DFT results

- In5MgSe8 [I-4m2, no. 119], neutral N interstitial (N_i), 28-atom supercell: SOGGA11 D(E) averaged from about 0.4 eV below to about 0.4 eV above E_F 0.129 states/eV per atom
- Ti3FeAl3Si2 [P-62m]: r²SCAN formation enthalpy -0.49 eV per atom
- CrF2O8P2V [P-1, no. 2], neutral Cr interstitial (Cr_i), 28-atom supercell: GGA-PBEsol theoretical widest gap in the density of states around E_F 0.325 eV, theoretical gap between the highest occupied and lowest unoccupied levels 0.032 eV
- AgCu6Ni [Pm, no. 6], neutral B interstitial (B_i), 32-atom supercell: GGA-PBEsol D(E) averaged from about 0.4 eV below to about 0.4 eV above E_F 0.376 states/eV per atom